Simulation summary

With r²SCAN, we obtain for H at the Σ5 (210)[001] symmetric tilt grain boundary in fcc Rh (one solute atom per 0.81 nm²) (remark: this method missed its lab check) a min E_seg vs. interstitial solute in bulk Rh (E_seg < 0: segregation favored) of -0.46 eV.